Computed values

Calculations on SnAsSe3 (space group P63mc) with r2SCAN+rVV10 yield a calculated single-layer band gap of 0.00 eV.